First-principles data

[hybrid DFT (HSE06)] YLuO3 (P63/mmc): theoretical lowest direct bandgap = 4.81 eV
[DFT (r2SCAN)] Sc6Ni7Ga16 (Fm-3m): B_0 = 118 GPa